First-principles data

[r2SCAN] In2Ta2O5 (Imm2): ρ_calc = 7.27 g cm⁻³, E_hull (compound itself excluded from the hull) = 134 meV per atom, cohesion energy = 6.15 eV per atom, DOS at the Fermi level = 0.12 per eV per atom
[r2SCAN] GaTaO2 (No. 65): ρ_calc = 7.24 g cm⁻³, E_hull (compound itself excluded from the hull) = 167 meV per atom, cohesion energy = 6.16 eV per atom, DOS at the Fermi level = 0.18 per eV per atom
[r²SCAN+rVV10] NiSi2S5 (No. 63), NSP calculation: ρ_calc = 2.34 g cm⁻³, cohesion energy = 4.38 eV per atom
[r²SCAN+rVV10] RuVO5 (No. 9): ρ_calc = 5.35 g cm⁻³, E_hull (compound itself excluded from the hull) = 18 meV per atom, cohesion energy = 5.47 eV per atom
[r2SCAN] WOs (No. 51): ρ_calc = 20.73 g cm⁻³, E_hull (compound itself excluded from the hull) = 154 meV per atom, cohesion energy = 7.92 eV per atom, DOS at the Fermi level = 0.97 per eV per atom
[r2SCAN] SrNi4Si (Pnma): ρ_calc = 6.53 g cm⁻³, E_hull (compound itself excluded from the hull) = 110 meV per atom, cohesion energy = 4.41 eV per atom, DOS at the Fermi level = 0.76 per eV per atom
[r2SCAN] FeCr3TiTe6 (No. 146): ρ_calc = 6.42 g cm⁻³, E_hull (compound itself excluded from the hull) = 89 meV per atom, cohesion energy = 3.47 eV per atom, DOS at the Fermi level = 0.37 per eV per atom
[r2SCAN] MgAlGeN3 (R3m): ρ_calc = 4.04 g cm⁻³, E_hull (compound itself excluded from the hull) = 199 meV per atom, cohesion energy = 4.76 eV per atom
[PBEsol] YTh3Cr8Al6C6 (No. 8): ρ_calc = 7.10 g cm⁻³, E_hull (compound itself excluded from the hull) = 17 meV per atom, DOS at the Fermi level = 0.69 per eV per atom
[r²SCAN+rVV10] ZnBe2S3 (No. 9): ρ_calc = 3.13 g cm⁻³, E_hull (compound itself excluded from the hull) = 15 meV per atom, cohesion energy = 4.25 eV per atom
[r²SCAN+U] NiFe3O5F (P2): ρ_calc = 5.26 g cm⁻³
[r²SCAN+rVV10] TiTeF8 (No. 82): ρ_calc = 3.35 g cm⁻³, E_hull (compound itself excluded from the hull) = 15 meV per atom, cohesion energy = 4.40 eV per atom